Formula	Method	d_reactant(In-N), leaving ligand [angstrom]	Total Wiberg-Mayer bond order to the leaving ligand	Relaxed force constant of the dissociating bond [N/m]	net charge on the dissociating ligand in the undissociated reactant from Bader analysis [e]	non-ZPE-corrected dissociation energy to fragments in their unrelaxed geometries [kJ/mol]
gas-phase reaction InF3(NH3) → InF3 + NH3	PBE0-D3(BJ)	2.264	0.39	110	0.17	158